Simulation summary

formula; case; method; remark; net Ni loading per cycle at T = 200 °C [atoms/nm²]
thermal ALD Ni from the aminoalkoxide Ni(dmap)2 with subsequent N2H4 exposures on Ni(111); doses: 10 Pa for 2 s then 100 Pa for 10 s, with 5 s purges, dmap: 1-dimethylamino-2-propoxide; a mean-field microkinetic model on rev-vdW-DF2 (worse than guessing on published processes); "this model missed its lab check; may miss an oxide, with no Hubbard U; the model has no sink for the precursor's carbon, so any that stays limits growth; saturation is unsure, as dense layers rebuild the surface; self-limited growth, with solid Ni3N (which is unstable to its elements at 300 °C, and so stands for an impure film) favoured; the precursor alone deposits more if its residues can form a compound"; 0.56